Computed values

* near-interface N_O plus H in an a-HfO$_{2}$/a-In$_{2}$O$_{3}$ stack, 5.5 Å into the amorphous In2O3 from interface 1: r2SCAN meta-GGA (remark: one site in one model; one charge is only metastable; the glass itself may hold the carrier; the passivant doesn't stay bonded at the defect; includes a wider rearrangement of the stack; an unsure charge correction; its depth differs with its charge; the same calculation in HSE06 missed its lab check) (+6/0) charge transition level above the a-In$_{2}$O$_{3}$ VBM 1.66 eV